Computed values

With DFT-r2SCAN, we obtain for the copper gold sulfide CuAuS (Cmme) a volume of 22.0 Å³/atom.